Task: estimate the G0W0@ωB97X-D3(BJ)//ωB97X-D3(BJ) result for gaseous Ir(CNMe) (name: (methyl isocyanide)iridium) (remark: not checked against measurements).
Answer: binding energy of occupied level 1 (counted from the highest, with levels of like energy grouped) 7.0 eV, binding energy of occupied level 2 (counted from the highest, with levels of like energy grouped) 7.5 eV, binding energy of occupied level 3 (counted from the highest, with levels of like energy grouped) 7.8 eV, binding energy of occupied level 4 (counted from the highest, with levels of like energy grouped) 8.0 eV, binding energy of occupied level 5 (counted from the highest, with levels of like energy grouped) 8.5 eV and binding energy of occupied level 6 (counted from the highest, with levels of like energy grouped) 12.7 eV